First-principles data

With transition-state theory on HSE06-D3(BJ)//r2SCAN+rVV10, we obtain for the reaction Mo(NtBu)2(NMe2)2 → Mo(NtBu)2(NMe2)* + NMe2* (Mo(NtBu)2(NMe2)2 = bis(tert-butylimido)bis(dimethylamido)molybdenum) on amorphous MoO3 with 4.1 OH/nm² (model of the native oxide on Mo) (1.46 nm² periodic slab, gas held at 10 Pa) (remark: r2SCAN+rVV10 missed its lab check on sticking probabilities; an electron probably moves on adsorption; from a constrained structure, not a true saddle; one patch of a glass that a learned potential made; the adsorbed molecule is an ion; the product can fall back, so it assumes a further step that takes 1 s; with estimated vibrations) a log₁₀ of the net reaction rate per surface site (s⁻¹) at 150 °C, side reactions ignored of -4.1, a log₁₀ of the net reaction rate per surface site (s⁻¹) at 250 °C, side reactions ignored of -3.1, a log₁₀ of the net reaction rate per surface site (s⁻¹) at 350 °C, side reactions ignored of -5.4 and a log₁₀ of the net reaction rate per surface site (s⁻¹) at 450 °C, side reactions ignored of -7.4.

With DFT (r2SCAN), we obtain for a free-standing 1.87 nm thick (110) film of Ta (Im-3m) (8 atomic layers) a Fermi-level DOS per atom of 1.22 states/(eV atom).

Calculations on the reaction MoO2F2(g) + 6 HCOOH(g) → Mo(s) + 6 CO2(g) + 3 H2(g) + 2 H2O(g) + 2 HF(g) with CCSD(T) with measured sublimation enthalpies yield a ΔH(298 K) of reaction of -1.68 eV.

Calculations on scandium-doped wurtzite GaN (33.3% of cation sites) (zero stress, single Ga32Sc16N48 SQS, homogeneous polarization switching via the nonpolar h-BN-like phase) with r2SCAN+rVV10 yield a half of the polarisation reversal 2P_s along the c-axis of 116.5 μC/cm², a mean distance moved by the anions relative to the cations of 1.179 angstrom and an average dynamical charge per anion along the switching path of -3.02 e.

With rev-vdW-DF2, we obtain for the band of the wag of H bonded to two Ga (mixed with the bend of GaH bonded to three N; one mode per cell) at the reacting site after the step H2(g) → H* + H* (at an adatom and the nearest rest atom (bare Ga and bare Ga)) on clean GaN(0001)-2×2 with Ga adatoms (1.0 nm² supercell) (remark: the product may have lower forms; less sure, as it couples to atoms that were held) a harmonic vibrational frequency of 583 cm^-1.

With DD-r2SCAN, we obtain for the B_Si defect in α-quartz silica (total magnetic moment 2 μB for q = +1 and 1 μB for q = 0, metastable configuration at q = 0) (remark: the same atoms are lower as another defect) a (1+/0) level relative to the valence band maximum of 1.76 eV and a (1+/0) level's depth below the conduction band minimum of 8.83 eV.

Calculations on orthorhombic Y5Pd2In4 (Pbam) (r²SCAN meta-GGA geometry, axes labelled b, a, c from longest to shortest) with hybrid DFT (HSE06) yield a ρ₀λ product along a (constant mean free path approximation) of 27.6 ×10⁻¹⁶ Ω m², a product of bulk resistivity and electron mean free path for current along b, with constant mean free path of 48.5 ×10⁻¹⁶ Ω m², a ρ₀λ product along c (constant mean free path approximation) of 14.6 ×10⁻¹⁶ Ω m² and a resistivity-mean free path product ρλ in the constant-λ approximation (from the orientationally averaged conductivity) of 24.0 ×10⁻¹⁶ Ω m².

Calculations on the reaction HfCl4 → HfCl3* + Cl* at a full inhibitor layer of pyridine (bound by pyridine → pyridine*; 2.5 per nm²), less one molecule per cell, on bare (0001) face of ruthenium (1.57 nm² surface unit cell) with r2SCAN+rVV10 (remark: not checked against measurements; an unconfirmed saddle; the inhibitors move aside, over an unknown barrier) yield a transition-state level, with the zero of energy at the separated reactants of -2.24 eV, an activation energy from the adsorbed state of 0.99 eV and a change in transition-state energy due to the inhibitor (inhibited − uninhibited, most favorable site on each) of 0.58 eV.

With hybrid DFT (HSE06), we obtain for the Zn_Si defect in Si (silicon) (minimum-energy configuration at every charge state) a (-1/-2) charge transition level above the VBM at -1.5% hydrostatic volume change of 0.645 eV, a (-1/-2) charge transition level above the VBM at +1.5% hydrostatic volume change of 0.655 eV, a defect level (-1/-2) above E_v with -2% biaxial strain in the (001) plane, in the energetically preferred orientation of 0.626 eV, a defect level (-1/-2) above E_v with +2% biaxial strain in the (001) plane, in the energetically preferred orientation of 0.563 eV, a (-1/-2) charge transition level above the VBM at -1% strain under uniaxial stress along [110], most favorable defect orientation of 0.626 eV and a (-1/-2) charge transition level above the VBM at +1% strain under uniaxial stress along [110], most favorable defect orientation of 0.638 eV.

Calculations on the reaction Al(CH3)2Cl2* + Ti(CH3)Cl2* → Ti(CH3)2Cl2* + Al(CH3)Cl2* on Al-terminated γ-TiAl(110) with harmonic transition-state theory on optB88-vdW//rev-vdW-DF2 (remark: the same calculation in rev-vdW-DF2 missed its lab check on barriers; only an estimate, as no saddle converged) yield a base-10 logarithm of the per-site forward rate constant in s⁻¹ at 200 °C and unit coverages of 3.2, a base-10 logarithm of the per-site forward rate constant in s⁻¹ at 300 °C and unit coverages of 4.6, a base-10 logarithm of the per-site forward rate constant in s⁻¹ at 400 °C and unit coverages of 5.6 and a log₁₀(k_−1/s⁻¹), reverse step, per site with θ = 1 for each reacting adsorbate, T = 300 °C of 1.9.

With r2SCAN+rVV10, we obtain for the reaction O-H* + MoO2Cl2 → O-MoO2Cl* + HCl (first ligand exchange) on hydroxylated monoclinic HfO2(-111), with 2.3 terminal OH and 2.3 bridging OH per nm² (1.31 nm² cell) (remark: this method missed its lab check on barriers; the saddle covers only part of the step) an activation barrier relative to the adsorbed state of 0.61 eV, a ΔE‡ measured from the infinitely separated reactants of -1.73 eV, a reverse barrier relative to an intermediate state of 0.66 eV and an overall activation energy, largest rise from any state to a later one, with desorption included of 0.90 eV.

Calculations on the (N_O + F_O) complex in monoclinic gallium oxide (charge 0, on the O site with 3 Ga at 1.84 to 1.94 Å and the O site with 4 Ga at 1.87 to 2.07 Å, atom: N with 4 Ga at 1.88 to 1.97 Å, part of the defect) with r2SCAN ΔSCF (remark: such values missed their lab check) yield a N 1s core-level binding energy shift relative to substitutional N on the O site in charge state -1 of 0.75 eV, an initial-state term of ΔE_B(N 1s) (reference: N on the O site, defect charge -1) of 0.75 eV and a final-state relaxation contribution to the N 1s BE shift (reference: N on the O sublattice at charge -1) of 0.00 eV.